DFT results

Y3PTe2 (P-3m1)
functional: r2SCAN
density of states within about 0.2 eV of the Fermi level: 0.437 states/eV per atom

Cd3HgS4 (P1), neutral Cd vacancy (site 4 of 6), 32-atom cell
functional: HSE06
remark: doubtful: the run may have ended in a false, metastable or unconverged electronic or spin state
computed widest gap near the Fermi level: 1.670 eV
computed gap between filled and empty levels: 0.000 eV

cubic Cr(111) (Pm3̄n), film 5.5 angstroms in thickness
functional: PBEsol
density of states within about 0.2 eV of the Fermi level: 1.242 states/eV per atom

hexagonal Mg₂RhGa (P6₃/mmc)
functional: r2SCAN
lattice constant a: 4.312 Å
lattice constant c: 8.687 Å

tetragonal YNbO4 (I41/a)
functional: PBEsol
formation energy: -3.3 eV/atom

orthorhombic Sn₂GeSi₉ (Pmm2), Si_Ge× center, 48-atom host supercell, chemical potentials taken from the elemental phases
functional: LDA
remark: doubtful: it includes the strain energy of another functional's geometry
formation energy: 0.0 eV

half-Heusler NbIrGe (F4̄3m), Liᵢ× center, 24-atom supercell
functional: optB88-vdW
computed widest gap near the Fermi level: 0.656 eV
computed gap between filled and empty levels: 0.000 eV

hexagonal perovskite RbCoCl₃(112̄0) (P6₃/mmc), film 13.8 angstroms in thickness
functional: HSE06
remark: doubtful: the reference from which the result counts may be unsound
surface energy: 0.1 J/m2